{"compound": "In₄Pt₃Pd", "space_group": "Im3̄m, No. 229", "system": "[110] axis strained uniaxially by +1.5%", "method": "BLYP", "theoretical band-gap energy [eV]": 0.0}
{"compound": "Al8P4As3Sb", "space_group": "P3m1", "method": "r²SCANh", "theoretical band-gap energy [eV]": 1.1}